| crystal | space group | case | theory | remark | result |
|---|---|---|---|---|---|
| AmOCl (americium oxychloride) | P4/nmm | (101) surface, 10.2 Å thick | DFT-r2SCAN | - | largest atomic spin magnetic moment 5.433 μB |
| Rh4Ni | I4/mmm | neutral vacant rhodium site (Va_Rh) (next to 4 Ni and 8 Rh), 25-site supercell | DFT-r2SCAN | - | electronic DOS in a window of about ±0.4 eV centered on the Fermi energy 1.474 states/eV per atom |
| TiCl2 (titanium dichloride) | Fmm2 | - | HSE06+D3 | - | mean atomic volume 19.1 Å³ per atom |
| Ru6Al5P | Immm | (001) surface, 12.5 Å film | DFT-HSE06 | - | electronic DOS in a window of about ±0.2 eV centered on the Fermi energy 0.491 states/eV per atom |
| Cs6OTe2 | P-3 | iodine substituting for tellurium (I_Te), 1 out of 6 | DFT-HSE06 | - | computed widest gap in the density of states around EF 2.041 eV; largest atomic spin magnetic moment 0.006 μB |
| AgAl(001) | Fd-3m | 10.0 Å thick | DFT-PBEsol | doubtful | electronic DOS in a window of about ±0.2 eV centered on the Fermi energy 0.390 states/eV per atom |
| HgAs2 | I4122 | - | DFT-r2SCAN | - | a-axis lattice constant 8.070 Å; c-axis length 4.812 Å; calculated density 7.428 g/cm^3; avg. NN distance rNN 2.545 Å; Hg–neighbour distance averaged over the 4 closest atoms 2.756 Å |
| Bi4Se3O4 | Amm2 | - | DFT-PBEsol | - | formation enthalpy -0.90 eV atom⁻¹ |
| Sc3Pt2Sn3(10-10) | P-62m | 6.4 Å thick | DFT-HSE06 | - | electronic DOS in a window of about ±0.2 eV centered on the Fermi energy 0.465 states/eV per atom |
| Co2PtSi2(100) | P4/mbm | 16.5 Å thick | DFT-r2SCAN | doubtful: a missing or small moment may come from starting with too little spin, or none | electronic DOS in a window of about ±0.2 eV centered on the Fermi energy 0.665 states/eV per atom |
| Sc8C4N | R-3m | - | v2-sregTM | doubtful: the average over energy may be far from the value at the Fermi level itself, and can even change the other way | electronic DOS in a window of about ±0.4 eV centered on the Fermi energy 0.558 states/eV per atom |
| LaPtPdGa2(100) | P4/nmm | 8.6 Å thick | DFT-PBEsol | - | computed energy band gap 0.00 eV |
| Ba2TiRuO6 | I4/mmm | neutral O vacancy, 30-atom cell | DFT-r2SCAN | - | mean radial displacement of the defect's first coordination shell (positive outward) 0.130 Å; greatest distance moved by any host atom 0.222 Å |
| NbMoO5 | P4/nmm | F substituting for O (next to 1 Nb), 1 in 20 | DFT-r2SCAN | - | electronic DOS in a window of about ±0.4 eV centered on the Fermi energy 0.354 states/eV per atom |
| NbSe2 (niobium diselenide) | P63/mmc | - | DFT (LDA) | - | electronic DOS in a window of about ±0.4 eV centered on the Fermi energy 0.622 states/eV per atom |
| NbRh | - | (101)-oriented slab, ca. 11 Å thick | DFT-r2SCAN | - | WF 4.27 eV |